First-principles data

orthorhombic RhPdCuS$_{4}$ in Imma by DFT-HSE06 => calculated bandgap energy 0.52 eV
triclinic PuCuH$_{2}$Cl$_{8}$ in P$\bar{1}$ by DFT-HSE06 => calculated bandgap energy 2.73 eV
trigonal IrMn$_{2}$Te$_{6}$ in P$\bar{3}$1m by r2SCAN+rVV10 => calculated bandgap energy 0.00 eV
trigonal RbCsSeS in P3m1 by DFT-HSE06 => calculated bandgap energy 2.13 eV
KMgCoCl5 in C2/c by DFT-HSE06 => calculated bandgap energy 4.81 eV
SrGa2B2O7 in Cmcm by GW (G0W0@r2SCAN) => calculated bandgap energy 7.16 eV
TlPbDyCl6 in P-31c by r2SCAN+rVV10 (remark: 4f levels left out) => calculated bandgap energy 4.43 eV
monoclinic Ga$_{3}$FeZr$_{3}$ in C2/m by DFT-r2SCAN => calculated bandgap energy 0.00 eV
VOF in P2/m by DFT-HSE06 => calculated bandgap energy 1.68 eV
Tl2PbNpCl8 in P2/m by DFT-HSE06 => calculated bandgap energy 2.36 eV
RbLiAg2Cl4 in I222 by DFT-HSE06 => calculated bandgap energy 2.91 eV
monoclinic Ba$_{2}$RuO$_{6}$H in Cm by DFT-r2SCAN => calculated bandgap energy 0.25 eV